Calculated properties

Within PBE0, BaSr7Ac8Ga8Ti8O48 (F-43m) is found to have a calculated band gap of 5.60 eV. Within r2SCAN+rVV10, CdGa2GeN4 (#31) (temperature: 300) is found to have a lattice thermal conductivity along c at 300 K by the Boltzmann equation in r2SCAN of 49.21 W/(m K).